DFT results

| formula | symmetry | method | result |
|---|---|---|---|
| Ag₂MgTeS₄ | Imma, #74 | DFT-r2SCAN | bulk modulus 74 GPa |
| LaPt₄Sn | F-43m, #216 | DFT-r2SCAN | permittivity at 633 nm (ε1) 13; permittivity at 633 nm (ε2) 25 |
| Hf₆Co₂Pt | Immm, #71 | DFT-r2SCAN | states at Fermi level with spin-orbit coupling 0.61 per eV per atom; cohesive energy with spin-orbit coupling 6.04 eV/atom |
| PbTaNbO₆ | P-31c, #163 | DFT-r2SCAN | volume 15 Å³/atom |
| ZnGa₂Bi₂ | P4/mbm, #127 | DFT-r2SCAN | formation energy 0.2 eV/atom |
| Rb3NaPb4 | Cmcm | DFT-HSE06 | computed least direct gap 0.78 eV; computed band gap with spin-orbit coupling 0.58 eV; computed least direct gap with spin-orbit coupling 0.76 eV |
| Al₇BN₈ | Cm, #8 | DFT-r2SCAN | field gradient Vzz (B) -0.36 ×10²¹ V/m²; field gradient's asymmetry (B) 0.36; quadrupole coupling size (B) 0.354 MHz; highest NQR line (B) 0.181 MHz |
| CoPt₂Te₆ | C2/m, #12 | r2SCAN+rVV10 | mean Bader charge (Co) 0.15 e; mean Bader charge (Pt) -0.45 e; mean Bader charge (Te) 0.12 e |
| KIn₅S₈ | C2/m, #12 | DFT-r2SCAN | elastic constant (C11) 91.0 GPa; elastic constant (C12) 32.1 GPa; elastic constant (C13) 21.5 GPa; elastic constant (C22) 99.7 GPa; elastic constant (C23) 20.5 GPa; elastic constant (C33) 62.4 GPa |
| YCu₄ZnGa₂ | R-3m, #166 | DFT-r2SCAN | unscreened plasma energy of free electrons 6.06 eV; least unscreened plasma energy over polarisations 4.91 eV; lowest plasmon 13.79 eV; plasmonic quality −ε1/ε2 at 633 nm 1.4; sunlight absorbed by an opaque piece 29 %; daylight through a 10 nm film 41 % |
| Sn₆AsTe₃Se₂ | C2/m, #12 | r2SCAN+rVV10 | volume 28 Å³/atom |
| La3CuAu3 | Imm2 | DFT-r2SCAN | states at Fermi level with spin-orbit coupling 0.75 per eV per atom |